DFT results

An As dopant on a S site (site 3 of 4) in monoclinic Ti2Sn2S5Se3 (Cm) (substituted fraction x = 1/10) was studied in r2SCAN, where its ΔE_sub equals 1.82 eV.
An Al dopant on an In site (site 1 of 4) in triclinic In4GaP2Sb3 (P1) (substituted fraction x = 1/16) was studied in r2SCAN, where its ΔE_sub equals -0.32 eV.
Within N12, Bi substituting for Sn in Zr6IrSn2 (P-62m) (1 in 6) (remark: doubtful: it includes the strain energy of another functional's geometry) is found to have a ΔE_sub of 0.50 eV.
A Pt dopant on a Pd site (12-fold site) in monoclinic Pd5Al2 (C2/c) (substituted fraction x = 1/20) was studied in PBEsol, where its ΔE_sub equals -0.10 eV.
A Zn dopant on a Pt site in monoclinic MoPt4 (C2/m) (substituted fraction x = 1/24) was studied in r2SCAN, where its ΔE_sub equals -0.70 eV.
Within r2SCAN, a Ga dopant on a Cu site in orthorhombic CaCu2O3 (Pmmn) (substituted fraction x = 1/16) (remark: doubtful) is found to have a ΔE_sub of -2.14 eV.
A Ti dopant on a Mo site in hexagonal NbMoAlC (P6_3mc) (substituted fraction x = 1/8) was studied in MACE-MPA-0 (machine-learned potential), where its ΔE_sub equals -1.63 eV.
Hg substituting for B (site 4 of 4) in B3Si (C2/m) (1 in 48) was studied in HSE06 (remark: doubtful: it includes the strain energy of another functional's geometry), where its ΔE_sub equals 6.44 eV.
A Te dopant on a Se site (site 3 of 4) in triclinic SnGeSe4 (P1) (substituted fraction x = 1/24) was studied in HSE06 (remark: doubtful: it includes the strain energy of another functional's geometry), where its ΔE_sub equals 0.42 eV.
Te substituting for Br in a sheet of Sr2SeBr2 (1 in 14) was studied in r2SCAN, where its ΔE_sub equals 3.21 eV.
Within PET-MAD-S 1.6 (machine-learned potential), a Mg dopant on an Al site (next to 4 N) in hexagonal Al3N2As (P6_3mc) (substituted fraction x = 1/24) is found to have a ΔE_sub of -0.47 eV.
A Se dopant on an As site (next to 4 In) in trigonal In3AlP2As2 (P3m1) (substituted fraction x = 1/8) was studied in HSE06 (remark: doubtful: it includes the strain energy of another functional's geometry), where its ΔE_sub equals 0.45 eV.
A Hg dopant on an Al site (site 1 of 2) in monoclinic In5Al2Sb7 (Cm) (substituted fraction x = 1/6) was studied in AM05 (remark: doubtful: it includes the strain energy of another functional's geometry), where its ΔE_sub equals 0.46 eV.
Within HSE06, Ni substituting for Si in chalcopyrite CdSiAs2 (I-42d) (1 in 10) (remark: doubtful: it includes the strain energy of another functional's geometry) is found to have a ΔE_sub of 2.07 eV.
Within PET-MAD-S 1.6 (machine-learned potential), an In dopant on a Mg site (site 3 of 3) in tetragonal Mg5Hf3 (P4/mmm) (substituted fraction x = 1/20) is found to have a ΔE_sub of -0.45 eV.
A Se dopant on an I site (site 3 of 4) in triclinic HgI2Cl (P1) (substituted fraction x = 1/16) was studied in rVV10, where its ΔE_sub equals 1.43 eV.
Within r2SCAN+rVV10, a Br dopant on a Se site (next to 2 Hf and 1 Te) in a sheet of HfTeSe4 (substituted fraction x = 1/24) (remark: doubtful) is found to have a ΔE_sub of 0.02 eV.
Within r2SCAN, a Cu dopant on a Zn site (site 1 of 2) in hexagonal La4Zn3Si5 (P-6m2) (substituted fraction x = 1/9) is found to have a ΔE_sub of 0.15 eV.
Within SevenNet-0 (machine-learned potential), a Cu dopant on a Ni site in tetragonal TiRh2Ni (P4/mmm) (substituted fraction x = 1/8) is found to have a ΔE_sub of 0.04 eV.
Within r2SCAN, a Mg dopant on a Zr site (site 1 of 4) in trigonal Zr5Te6 (P-3m1) (substituted fraction x = 1/15) is found to have a ΔE_sub of 1.68 eV.
Within PBEsol, a Ge dopant on a Sn site in monoclinic AuAgSn4 (C2/m) (substituted fraction x = 1/16) is found to have a ΔE_sub of 0.40 eV.
Within PBEsol, a W dopant on a Sc site in monoclinic YSc2InN (P2/m) (substituted fraction x = 1/12) is found to have a ΔE_sub of 2.70 eV.
Within r2SCAN+D3(BJ), I substituting for S in LaCu2Bi2S2O4 (C2/m) (1 in 8) is found to have a ΔE_sub of -0.31 eV.
Within HSE06, a Fe dopant on a Ta site in M-type yttrium tantalate (substituted fraction x = 1/4) is found to have a ΔE_sub of 8.51 eV.